[r2SCAN] C on Si's site with added H near the interface of nitrided SiO2 on 4H-SiC(11-20), 2.3 Å into the 4H-SiC from interface 1 (remark: one site in one model; not checked against measurements): Eb (positive = bound) vs. H_i at 6.8 Å depth in 4H-SiC, EF = E_CBM of 4H-SiC = 1.95 eV